Simulation summary

Formula; Symmetry; Case; Theory; Remark; Result; measured
GeSi3O8; P2/m; -2% biaxial strain in the (010) plane; PBEsol; -; electron effective mass 0.48 m₀; -
silver copper sulfide (AgCuS); No. 63; -; LDA; -; bulk modulus K 63 GPa; -
SiSn; P3m1; -1.5% biaxial strain in the (0001) plane; GFN1-xTB (tight binding); -; volume per atom 26.5 Å³/atom; -
BiSbS3; -; ultrathin sheet; PBE+D3; doubtful; IP 6.08 eV; -
ordered Ga0.75Al0.25P; No. 156; in the unit cell of Ga3AlAs4; rSCAN; -; calculated direct gap Eg,dir 1.407 eV; -
fluorite-type barium chloride; -; -; PBE; -; "lowest zone-center optical phonon frequency (negative if imaginary) 114.8 cm^-1; mean electronic dielectric constant ε∞ 2.891; static refractive index n(0) averaged over directions 1.700; double refraction (ne − no) 0.000"; BaCl2 (α, Pnma): refractive index 1.73 (at 589 nm)
SnSiC2; P-4m2; -1.6% uniaxial strain along [100]; PET-MAD-S 1.6 (machine-learned potential); -; volume per atom 12.9 Å³/atom; -
PbSnBi2; No. 160; pressure: 2 GPa; PBE; -; "average DOS within approximately ±0.2 eV of the Fermi level 0.502 states/eV per atom; Fermi velocity averaged over the Fermi surface 10.38 10⁵ m/s"; -
Co3Ag3Sn2; Pmm2; +2% biaxial strain in the (100) plane; PBE; doubtful: the k-mesh, or the interpolation on it, may be too coarse; maximum local spin moment 1.598 μ_B; -
GaGe2SbTe5; No. 156; -; LDA; -; average DOS within approximately ±0.2 eV of the Fermi level 0.278 states/eV per atom; -
CoTa2; Fm-3m; -; RPBE; -; magnetization M 0.27 μ_B/atom; -
GeSi3; P3m1; -; PBE0@PBE; -; calculated band gap Eg 1.39 eV; -